{"formula": "cubic Y2O3", "case": "B-for-Y substitution (B_{Y}), at the 8a Wyckoff position, CN = 6 (O), d_avg = 2.28 Å, growth conditions most favourable for incorporation, Δμ(B) = -5.54 eV, Δμ(Y) = -8.04 eV, zero = pure element", "xc": "r2SCAN with HSE06 band edges + a polaron self-interaction correction", "remark": "not checked against measurements", "formation energy with Fermi level at valence band top (charge +1) [eV]": 1.69}
{"formula": "cubic Ge", "sg": "Fd-3m", "case": "Pb substituting for Ge at the (111) coherent twin boundary, q = 0", "xc": "r2SCAN (VASP)", "remark": "not checked against measurements", "segregation energy (on the site nearest the fault plane, negative if bound) [eV]": -0.048}
{"formula": "N-for-O substitution in the amorphous Al2O3 layer of an Ru(0001)-electrode stack", "case": "interface #1, 1.4 Å from the electrode's outermost atomic layer, first shell of 2 Al and 1 Ru, 10.5×10¹³/cm²", "xc": "HSE06", "remark": "one site in one model; the defect moves or rebonds away from this site; run without spin; only its sign was checked against measurements", "shift of the electron barrier (positive if the effective work function rises) [eV]": -0.19}
{"formula": "bcc Mo(110)/S (3.6 atoms/nm²)/bcc Mo(110) interface", "case": "from bottom to top, no twist between close-packed directions", "xc": "r2SCAN + Landauer transport", "remark": "this method missed its lab check on sharp joins of pure metals; an idealized interface", "specific resistance [fΩ m²]": 0.655, "mean electron reflection probability [%]": 43.1, "Landauer conductance per area [×10¹⁵ S/m²]": 0.6582}
{"formula": "SiMeCl3 adsorbed on hydroxylated α-Al2O3(0001), with 15.3 bridging OH per nm²", "case": "intact molecule, surface coverage 0.73 nm^-2", "xc": "RPBE-D3//r2SCAN+rVV10", "remark": "not checked against measurements", "adsorption energy (negative if bound) [eV]": -0.59}
{"formula": "initially clean RuAl(110) after adsorption of 23.9 H atoms per nm²", "case": "A = 1.00 nm² per surface cell", "xc": "r2SCAN+rVV10", "remark": "r2SCAN+rVV10's magnetism here may be an artefact; this method missed its lab check on level shifts", "work function [eV]": 4.73, "change in work function from the unmodified surface [eV]": -0.10}
{"formula": "cubic NiSi2", "sg": "Fm-3m", "case": "freestanding 1.26-nm-thick (100)-oriented thin film, 9 atomic layers, Si-terminated on both sides, T = 300 K, transport along [001]", "xc": "PBEsol on rescaled r2SCAN geometries", "remark": "not checked against measurements", "ballistic conductance per width (Fermi level shifted by -0.2 eV) [G₀/nm]": 12.3, "ballistic conductance per width (Fermi level shifted by -0.1 eV) [G₀/nm]": 12.3, "ballistic conductance per width (Fermi level shifted by +0.1 eV) [G₀/nm]": 11.9, "ballistic conductance per width (Fermi level shifted by +0.2 eV) [G₀/nm]": 11.6}
{"formula": "o-phase Hf0.5Zr0.5O2(100) on an amorphous Al2O3 layer", "case": "mean line of the regular O atoms inside the amorphous Al2O3 in a stack", "xc": "PBEsol ΔSCF on HSE06 geometries", "remark": "one small model of the interface; the alloy is an ordered stand-in; includes this model's interface dipole", "core-level O 1s binding-energy shift (relative to the mean line inside the orthorhombic Hf0.5Zr0.5O2) [eV]": 0.88}
{"formula": "H2O/2OH defect from one additional water molecule in amorphous In-Ga-Zn-O (cation composition 2:1:2)", "case": "at a site beside a void where it rests at charge 0 as two hydroxyls, with O bonded to Zn at 2.09 Å, In at 2.25 Å, In at 2.29 Å, and O bonded to Zn at 1.95 Å, In at 2.30 Å, Fermi level at the conduction band minimum, against water vapour", "xc": "r²SCAN", "remark": "a learned potential made the glass; not checked against measurements, and a related check on crystals missed; without dispersion; one site in one model", "formation energy (charge 0) [eV]": -1.51}
{"formula": "cubic Pt", "sg": "Fm-3m", "case": "B interstitial at the (111) coherent twin boundary", "xc": "PBEsol on r2SCAN geometries", "remark": "not checked against measurements", "segregation energy (on the lowest site in the fault, negative if bound) [eV]": -0.114}
{"formula": "aqueous binding of C2O4²⁻ to [Ca(H2O)9]²⁺ yielding [Ca(C2O4)(H2O)6] + 3 H2O", "case": "ligand, in any protonation state: oxalate", "xc": "PBE0-D3(BJ)/SMD//B3LYP-D4 with no outer waters", "remark": "the same calculation in ωB97M-V/SMD missed its lab check; the method's mean absolute error on like measurements is 8.8 log units", "log10 of the binding constant at 25 °C": 12.4}
{"formula": "amorphous InGaZnO4 (cooled at 270 K/ps)", "case": "Ga atom (neighbours O at 1.82, 1.84, 1.86, 2.02 and 2.24 Å; nearest metal Zn at 2.99 Å; 2.67 Å from the defect) at interstitial H (charge +1; as a hydroxyl; nearest metals Zn at 2.6 Å, Ga at 2.7 Å, In at 2.7 Å, Zn at 2.7 Å and Zn at 2.8 Å)", "xc": "LAK on r2SCAN geometries", "remark": "such values missed their lab check; a learned potential made the glass", "quadrupole coupling C_Q of ⁷¹Ga [MHz]": -28.6, "field-gradient asymmetry η": 0.73}
{"formula": "β-Ga2O3", "case": "F-for-O substitution (F_{O}), O_3c site (2 oct. Ga nearest neighbors), charge +1 e, defect conc. 1E20/cm³, w/o free-carrier scattering, 300 K, relaxation time approx.", "xc": "HSE06 (partly with r2SCAN force constants) + T-matrix and Boltzmann transport", "remark": "the same calculation in r2SCAN missed its lab check on dopants that give free carriers; the defect's scattering is probably a little low", "phonon frequency (below which 50% of the heat is carried) [THz]": 2.2, "phonon mean free path (below which 50% of the heat is carried) [nm]": 77}
{"formula": "AlN(10-10) (clean surface)", "case": "surface Al atom (bonded to 3 N, and to C of the adsorbate; 0.1 Å above the adsorbate-free surface's top heavy atom) beside intact adsorbed AlMe3, surface coverage 1.08 nm⁻²", "xc": "PBEsol ΔSCF on r2SCAN+rVV10 geometries", "remark": "its lab check passed, but had no case like this; its calibration, in a metal, may not carry over; at best metastable, as a reacted form is lower", "core-level Al 2p3/2 binding energy (from the vacuum level of the adsorbate-free surface, calibrated to one measured line) [eV]": 77.99}
{"formula": "gas-phase dissociative ionization e⁻ + 1,3,5-C6H3F3 → C6H2F3⁺ (SMILES Fc1[c]c(F)cc(F)c1) + H + 2 e⁻", "case": "parent molecule: 1,3,5-trifluorobenzene", "xc": "B2GP-PLYP-D3(BJ)//ωB97X-D3(BJ)", "remark": "this method's mean absolute error is over its lab check's limit", "thermochemical threshold energy at 0 K [eV]": 14.57}
{"formula": "oxygen vacancy in an O-excess (1.8 nm⁻²) stack of amorphous SiO2 between Mo(110) electrodes", "case": "interface #2, 1.6 Å from the electrode's outermost atomic layer, first shell of 3 Mo and 1 Si, 8.9×10¹³/cm²", "xc": "r²SCAN", "remark": "one site in one model; only metastable here; includes a wider rearrangement of the stack; not checked against measurements", "formation energy at the electrode's Fermi level (against O2 molecules) [eV]": 4.48, "scavenging energy to move this site's O into the electrode (negative if favourable) (between the electrode's inner atoms) [eV]": 3.52}